Formula, Space group, Case, Theory, Result, expt.
ScBiTe, "P4/nmm, #129", -, PET-OMAD-S (machine-learned potential), compression modulus 63 GPa, -
rock-salt hafnium nitride, "Fm3̄m, #225", -, DFT (PBEsol), stiffness matrix element C44 126.3 GPa; ν_VRH 0.254; polycrystalline P-wave velocity 6.090 km/s; shear sound speed (polycrystalline) 3.496 km/s; ΘD (elastic) 514.9 K, "C44 150 GPa (rock salt), Poisson's ratio 0.25 (cubic), Debye temperature 291 K (NaCl type, 298 K, diffraction, X-ray Debye-Waller factors)"
CaMgZn2Al2, P-3m1, -, DFT-LDA, "near-Fermi-level density of states (DOS, window half-width ≈ 0.2 eV) 0.389 states/eV per atom", -
PdAuAl₂, "P3̄m1, #164", with the lattice vectors of PdAuIn₂, DFT (PBEsol), compression modulus 40 GPa, -
CuAgSbO₃, "Pc, #7", with the lattice vectors of CuAgBiO₃, HSE12s+SOC, computed minimum direct energy gap 2.258 eV, -
Fe4Co4SiGe3, Cc, -, DFT (PBEsol), net spin moment 0.83 μB/atom, -
BaCu₂O₄, "I4₁/a, #88", -, MACE-MPA-0 (machine-learned potential), V/N 13.9 A^3/atom, -
In₄NAsBi₂, "P3m1, #156", -, r2SCAN meta-GGA, "near-Fermi-level density of states (DOS, window half-width ≈ 0.2 eV) 0.272 states/eV per atom", -
CCl₃F₃Si, "C2/m, #12", under 3 GPa pressure, rVV10, computed minimum direct energy gap 5.668 eV, -
La₄In₅S₁₃, "Pbam, #55", -, r2SCAN meta-GGA, E_form -1.57 eV/atom, -
PbSnS₂, "P4/mmm, #123", -, r2SCAN meta-GGA, lattice parameter a 4.172 Å; unit-cell edge length c 5.894 Å; density ρ 6.313 g/cm³; mean distance to the closest neighbouring atom 2.947 Å, "PbSnS2 (teallite, Pnma): density 6.48 g/cm³ (from X-ray cell)"
FeCo₂Rh, "Pnma, #62", -, r2SCAN meta-GGA, net spin moment 1.87 μB/atom, -
MnPtSe₄, "C2/m, #12", -, PBEsol+DMFT, largest local d moment surviving at long times in the paramagnet 3.516 μB; maximum equal-time d-shell moment 3.713 μB, -
MnBr₂Cl, "Ama2, #40", -, HSE12, maximum site-projected spin moment 4.163 μB, -
Cu₂SnTe₃, "P2₁/m, #11", -, r2SCAN+D3(BJ), computed energy band gap 0.00 eV, -
TiMn₂, "Fd3̄m, #227", noncollinear tetrahedral spin configuration, DFT (PBEsol), maximum site-projected spin moment 0.016 μB; energy difference ΔE with respect to the FM-initialised solution 5.664 meV per Mn atom, -
TiMoTaO₆, "P3̄1c, #163", "ε_[112̄0] = +1.5%, uniaxial", r2SCAN meta-GGA, V/N 11.3 A^3/atom, -
MgIn₂SiN₄, "I4̄2m, #121", -, M06-SX, V/N 12.8 A^3/atom, -
BaGd₂Se₃, "P3̄m1, #164", with the lattice vectors of BaLa₂Se₃, PET-OMat-S (machine-learned potential), stiffness matrix element C44 31.25 GPa; ν_VRH 0.211; polycrystalline P-wave velocity 3.263 km/s; shear sound speed (polycrystalline) 1.974 km/s; ΘD (elastic) 206.9 K, -
YSc2Ge4, Immm, -, rev-vdW-DF2, "near-Fermi-level density of states (DOS, window half-width ≈ 0.2 eV) 0.368 states/eV per atom", -
Pt₂NiAl₃, "I4̄2d, #122", -, PBEsol+DMFT, largest local d moment surviving at long times in the paramagnet 0.172 μB; maximum equal-time d-shell moment 1.030 μB; effective mass enhancement 1.343, -
PuCoC2, Amm2, +2.25% biaxial strain in the (001) plane, DFT-LDA, net spin moment 1.17 μB/atom, -
MnAl₆Si₂, "P6̄2m, #189", -, DFT (PBEsol), E_form -0.08 eV/atom, -
Cu₄CdHgSn₂Te₈, "Amm2, #38", under 2 GPa pressure, r2SCAN meta-GGA, V/N 29.2 A^3/atom, -